First-principles data

Calculations on Cl1 O4 Ta1 (C2) with r2SCAN+rVV10 yield a crystallographic density Dx of 5.14 g/cm^3, a decomposition energy (negative if stable) of 266 meV/atom and an E_coh of 5.12 eV/atom.
Calculations on the strontium lanthanum selenide SrLaSe2 (P4/nmm) with DFT (r2SCAN) yield a crystallographic density Dx of 5.42 g/cm^3, a decomposition energy (negative if stable) of 19 meV/atom, an E_coh of 4.99 eV/atom and a DOS at EF of 0.26 per eV per atom.
Calculations on Ag1 As1 Ba1 Se6 (R3) with r2SCAN+rVV10 yield a crystallographic density Dx of 4.68 g/cm^3 and an E_coh of 3.22 eV/atom.
With r2SCAN+rVV10, we obtain for B2 LaSb a crystallographic density Dx of 7.02 g/cm^3, an E_coh of 4.73 eV/atom and a DOS at EF of 0.481 per eV per atom. Experimentally, LaSb (Fm-3m) has a cohesive energy of 913 kJ/mol (heats of formation).
Calculations on As1 Hf2 Si1 Te2 (P-4m2) with DFT (r2SCAN) yield a crystallographic density Dx of 8.30 g/cm^3, a decomposition energy (negative if stable) of 52 meV/atom, an E_coh of 4.96 eV/atom and a DOS at EF of 0.21 per eV per atom.
Calculations on Cs1 O8 P2 Ta1 (P21/m) with r2SCAN+rVV10 yield a crystallographic density Dx of 4.16 g/cm^3, a decomposition energy (negative if stable) of 21 meV/atom and an E_coh of 5.94 eV/atom.
With DFT (r2SCAN), we obtain for the Ni-Pd-Be compound NiPd2Be3 (P4/mmm) a crystallographic density Dx of 8.01 g/cm^3, a decomposition energy (negative if stable) of 15 meV/atom, an E_coh of 4.56 eV/atom and a DOS at EF of 0.28 per eV per atom.
Calculations on the potassium barium niobium oxide KBaNbO4 (Cm) with DFT (r2SCAN) yield a crystallographic density Dx of 5.03 g/cm^3, a decomposition energy (negative if stable) of 7 meV/atom and an E_coh of 5.83 eV/atom.
Calculations on Ag1 C2 I1 Sc4 (R-3m) with r2SCAN+rVV10 yield a crystallographic density Dx of 5.08 g/cm^3, an E_coh of 5.28 eV/atom and a DOS at EF of 0.624 per eV per atom.
With DFT (r2SCAN), we obtain for La2 Po1 Sn1 (P63/mmc) (no spin) a crystallographic density Dx of 6.72 g/cm^3, an E_coh of 4.58 eV/atom and a DOS at EF of 0.076 per eV per atom.
With r2SCAN+rVV10, we obtain for B2 O3 (P63/mcm) a crystallographic density Dx of 1.75 g/cm^3 and an E_coh of 6.74 eV/atom. Measurements on B2 O3 (amorphous) find a density of 1812 kg/m³ (298 K). Measurements on B2 O3 (phase not stated) find a cohesive energy of 6.18 eV per atom.
Calculations on the barium lanthanum tantalum oxide Ba2LaTaO6 (C2/m) with DFT (r2SCAN) yield a crystallographic density Dx of 7.08 g/cm^3, a decomposition energy (negative if stable) of -31 meV/atom and an E_coh of 6.68 eV/atom.
Calculations on CsSiBr3 (R3m) with DFT (r2SCAN) yield a crystallographic density Dx of 3.65 g/cm^3, a decomposition energy (negative if stable) of 139 meV/atom and an E_coh of 3.00 eV/atom.
Calculations on SrZn2O3 (Cmc21) with DFT-PBEsol yield a crystallographic density Dx of 5.26 g/cm^3.
Calculations on the potassium palladium telluride K6PdTe2 (P-6) with r2SCAN+rVV10 yield a crystallographic density Dx of 2.89 g/cm^3, a decomposition energy (negative if stable) of 55 meV/atom and an E_coh of 2.42 eV/atom.
With DFT (r2SCAN), we obtain for KLaS2 (R-3m) a crystallographic density Dx of 3.45 g/cm^3, a decomposition energy (negative if stable) of -127 meV/atom and an E_coh of 4.87 eV/atom.